Computed values

1. Tb5Ru19P12 (space group P-62m): r2SCAN meta-GGA Ru–P nearest-neighbor distance 2.26 Å, Tb–P nearest-neighbor distance 2.97 Å, Tb–Ru nearest-neighbor distance 3.03 Å
2. CdMnCl6 (space group R-3m): HSE06 hybrid DFT theoretical energy gap 2.18 eV